DFT results

1. elementary step AlH(CH<sub>3</sub>)Cl* + * → Al(CH<sub>3</sub>)Cl* + H* on Ni<sub>2</sub>Al<sub>3</sub>(10-11) with Al termination: r2SCAN+rVV10//rev-vdW-DF2 (remark: this method puts whole depositions too far uphill) energy change of the surface reaction, each species adsorbed on its own 0.28 eV
2. adsorbate-free Ta(110), reaction ZnEt* → Zn* + Et* (further dissociation; following ZnEt2 → ZnEt* + Et*; the grafted Zn is bonded to three Ta of the surface), 1.23 nm² cell: rev-vdW-DF2//r2SCAN+rVV10 (remark: not checked against measurements) reaction energy ΔE -0.23 eV, reaction energy for forming the product at the most favourable site found -0.62 eV